Computed values

luzonite Ga3AlAs4, Sr_Ga center, alloy with ordered site occupancies; DD-RSH-CAM (remark: a lower state may be missing; this method missed its lab check on levels); emission bandwidth at 300 K for electron capture by a center of charge 0: 0.18 eV
ScAl7N8 (Cm), Ca_Sc center, alloy with ordered site occupancies; DD-RSH-CAM (remark: a lower state may be missing; this method missed its lab check on levels); emission bandwidth at 300 K for electron capture by a center of charge 0: 0.63 eV
rhombohedral LaAlO3 (R-3c), Ru_La center; DD-RSH-CAM; free-to-bound emission linewidth at 300 K (hole capture in charge state -1): 0.68 eV
InAl7N8 (Cm), Pd_Al center, ordered alloy, Wyckoff position 2a, coordinated by 4 N at an average distance of 1.91 Å; DD-RSH-CAM; emission bandwidth at 300 K for electron capture by a center of charge 0: 0.52 eV
CuAu-ordered GaAlAs2 (P-4m2), interstitial Ni, an ordered alloy; HSE06 (remark: a lower state may be missing; this method missed its lab check on levels); emission bandwidth at 300 K for electron capture by a center of charge +1: 0.25 eV
Si2CN4 (Aea2), Be_C center; DD-RSH-CAM; emission bandwidth at 300 K for electron capture by a center of charge 0: 0.66 eV